First-principles data

calcium-doped ZnO, hexagonal BN-like polymorph with planarity enforced, 41.7% cation-site doping, stress-free, one quasi-random Zn28Ca20O48 cell by PBEsol (remark: not checked against measurements) -> energy referenced to the wurtzite polymorph 32.5 meV per formula unit
amorphous In-Ga-Zn oxide (In:Ga:Zn = 3:2:1), O atom (bonded to 3 In; 2.97 Å from the defect) at an O vacancy (charge +2; the missing O was bonded to 3 In and 1 Zn; nearest metals In at 2.3 Å, In at 2.3 Å, Zn at 2.5 Å, In at 2.5 Å and Ga at 3.4 Å) by r2SCAN (remark: such values missed their lab check; a learned potential made the glass; includes a lasting rearrangement of the glass; the sign means little, as η is near 1) -> C_Q (e²qQ/h) of ¹⁷O -3.99 MHz, EFG asymmetry parameter η 0.95
aminated monoclinic HfO2(001), with 3.8 bridging NH2 and 3.8 bridging OH per nm², O atom (bonded to H and C; donating an H bond to O) of intact adsorbed HCOOH, coverage 0.95 per nm² by HSE06 ΔSCF on r²SCAN+rVV10 geometries (remark: not checked against measurements; the surface is metastable, as it has a lower form; at best metastable, as a reacted form is lower) -> O 1s core-level shift with respect to the O atom bound to H and C in gaseous HCOOH -1.93 eV
vapor-phase ligand metathesis of AlH2Cl with SiH4 giving AlH3 and SiH3Cl by ωB97M-V//ωB97X-D3(BJ) (remark: not checked against measurements) -> enthalpy barrier at 298 K with respect to the free reactants on the singlet potential energy surface 77.7 kJ mol⁻¹